Simulation summary

## C₄HfTaW₄ in P2/m
r2SCAN results
density of states N(E) averaged over approximately EF ± 0.4 eV: 0.407 states/eV per atom
isotropic shear modulus μ (Hill approximation): 151.4 GPa
E_Hill: 392.7 GPa
maximum phonon frequency at Γ (simulation cell): 682.6 cm⁻¹
ΔE_mix vs. R-3m HfW₂C₂ and R-3m TaW₂C₂: -2.169 meV/atom
Poisson's ratio (Voigt–Reuss–Hill average): 0.297

## Zr3Sn in Pm-3m
SevenNet-l3i5 (machine-learned potential) results
remark: without LO-TO splitting
ω_max(Γ): 145 cm⁻¹